## Mg4Ti2SiGeN8 in Pm
r²SCAN results
hole mass (harmonic mean over directions): 1.548 m_e
energy of mixing from Mg2TiSiN4 and Mg2TiGeN4 in the Pmn21 structure: 2.210 meV/atom

## W2S3Se in Cm, 2D sheet, number of layers: 2
optB88-vdW results
hole mass (harmonic mean over directions): 1.181 m_e

## cadmium magnesium zinc oxide (Cd4MgZn3O8) in P1
r²SCAN results
hole mass (harmonic mean over directions): 0.414 m_e
energy of mixing from CdZnO2 and CdMgO2 in the Cm structure: -0.836 meV/atom

## francium indium oxide (FrInO2) in I-42d
r2SCAN+rVV10 results
hole mass (harmonic mean over directions): 2.342 m_e

## Hf2Pt2GaBi intermetallic in I-42d
PBEsol results
hole mass (harmonic mean over directions): 0.368 m_e
shear modulus (Hill average): 58.56 GPa
Young's modulus (Hill average): 154.5 GPa
elastic constant C11: 204.6 GPa
elastic constant C12: 112.8 GPa

## Ag2CdSnS3Se in Cm
r²SCAN results
hole mass (harmonic mean over directions): 0.275 m_e
median energy of the optical transitions: 4.822 eV

## Mg2Ga2S2Se3 in P-3m1, 2D sheet, number of layers: 2
r2SCAN+rVV10 results
hole mass (harmonic mean over directions): 0.397 m_e

## CsHgFCl2 in P21/m
HSE06 results
remark: doubtful
hole mass (harmonic mean over directions): 3.638 m_e